ωB97X-D3(BJ) predicts that gaseous PtCl4 (name: platinum tetrachloride) has a Hirshfeld charge on the Pt atom of 0.49 e, a Hirshfeld charge on each Cl atom of -0.12 e, a Hirshfeld spin population on the Pt atom of 0.92 and a Hirshfeld spin population on each Cl atom of 0.27.

ωB97X-D3(BJ) predicts that gaseous Pt(CO)2(CNMe) (name: dicarbonyl(methyl isocyanide)platinum) has a Hirshfeld charge on the Pt atom of 0.10 e, a Hirshfeld charge on each carbonyl ligand of -0.10 e and a Hirshfeld charge on the methyl isocyanide ligand of 0.10 e.

ωB97X-D3(BJ) gives gaseous PtS2⁻ (doublet, anion of: platinum disulfide) a Hirshfeld charge on the Pt atom of -0.11 e, a least positive Hirshfeld charge on one S atom of -0.45 e, a most positive Hirshfeld charge on one S atom of -0.44 e, a Hirshfeld spin population on the Pt atom of 0.49, a lowest Hirshfeld spin population on one S atom of -0.29 and a highest Hirshfeld spin population on one S atom of 0.80.

ωB97X-D3(BJ) predicts that gaseous PtCp(OH)⁻ (doublet, rearranged, anion of: (cyclopentadienyl)(hydroxo)platinum) has a Hirshfeld charge on the Pt atom of 0.01 e and a Hirshfeld spin population on the Pt atom of 0.55.

ωB97X-D3(BJ) predicts that gaseous Pt(PF3)2 (name: bis(trifluorophosphine)platinum) has a Hirshfeld charge on the Pt atom of -0.09 e and a Hirshfeld charge on each trifluorophosphine ligand of 0.05 e.

ωB97X-D3(BJ) predicts that gaseous Pt(C2H4)(CO)3⁻ (doublet, in loosely held pieces, anion of: tricarbonyl(ethylene)platinum) has a Hirshfeld charge on the Pt atom of -0.01 e and a Hirshfeld spin population on the Pt atom of 0.17.

ωB97X-D3(BJ) predicts that gaseous PtCl (name: platinum monochloride) has a Hirshfeld charge on the Pt atom of 0.28 e, a Hirshfeld charge on the Cl atom of -0.28 e, a Hirshfeld spin population on the Pt atom of 0.95 and a Hirshfeld spin population on the Cl atom of 0.05.

ωB97X-D3(BJ) predicts that gaseous PtF5 (name: platinum pentafluoride) has a Hirshfeld charge on the Pt atom of 1.01 e, a least positive Hirshfeld charge on one F atom of -0.22 e, a most positive Hirshfeld charge on one F atom of -0.12 e, a Hirshfeld spin population on the Pt atom of 0.58, a lowest Hirshfeld spin population on one F atom of -0.02 and a highest Hirshfeld spin population on one F atom of 0.11.

ωB97X-D3(BJ) gives gaseous PtBr(CO)2⁻ (singlet, anion of: bromodicarbonylplatinum) a Hirshfeld charge on the Pt atom of 0.02 e, a Hirshfeld charge on the Br atom of -0.56 e and a Hirshfeld charge on each carbonyl ligand of -0.23 e.

ωB97X-D3(BJ) predicts that gaseous Pt(PF3)3⁺ (doublet, cation of: tris(trifluorophosphine)platinum) has a Hirshfeld charge on the Pt atom of 0.14 e, a least positive Hirshfeld charge on one trifluorophosphine ligand of 0.28 e, a most positive Hirshfeld charge on one trifluorophosphine ligand of 0.29 e, a Hirshfeld spin population on the Pt atom of 0.61, a lowest Hirshfeld spin population on one trifluorophosphine ligand of 0.11 and a highest Hirshfeld spin population on one trifluorophosphine ligand of 0.17.

ωB97X-D3(BJ) gives gaseous Pt(CO)3(NH3)⁻ (doublet, in loosely held pieces, anion of: amminetricarbonylplatinum) a Hirshfeld charge on the Pt atom of -0.02 e and a Hirshfeld spin population on the Pt atom of 0.18.

ωB97X-D3(BJ) predicts that gaseous Pt(allyl)2⁻ (doublet, rearranged, anion of: bis(allyl)platinum) (remark: the ion is at best metastable) has a Hirshfeld charge on the Pt atom of -0.12 e and a Hirshfeld spin population on the Pt atom of 0.62.